Simulation summary

According to r2SCAN's harmonic phonons, and in part a learned potential's expansion of a structure that it relaxed and DFT didn't, B3 BeTe has a zero-point renormalization of the band gap (r2SCAN phonons) of -82 meV, a ΔEg(300 K) vs. the clamped-nuclei gap (r²SCAN phonons) of -128 meV and a band gap temperature coefficient near 300 K (r2SCAN phonons) of -0.250 meV/K.